At the PBEsol level, the (001) facet of CrNi4 (space group I4/m) (film thickness 5.2 Å) shows a magnetic moment of 0.3 μB/atom.